Simulation summary

Task: estimate the DD-PBE0 on HSE06 geometries result for a vacancy of Si next to interstitial H in 3C-SiC (F-43m) (3C polytype, charge 0, spin 3/2, about C3v symmetry, nucleus: C with 4 Si at 1.88 to 1.90 Å, 2.91 Å from the atom with the most spin, mean of 3 alike) (remark: a state with opposed spins is lower; not HSE06's ground state).
Answer: carbon-13 contact hyperfine coupling 5.80 MHz, dipolar ¹³C hyperfine coupling constant T (A∥ = a_iso + 2T) 1.71 MHz and Voronoi atomic spin population ρ 0.045 electrons